First-principles data

Al8Cu4Yb [I4/mmm] by r²SCAN => highest phonon frequency 393 cm-1, mean phonon frequency 217 cm-1, Debye temperature of the mean phonon frequency 417 K, widest phonon gap 19 cm-1, zero point energy 40.4 meV/atom, isochoric specific heat at 298 K 0.455 J/(g K)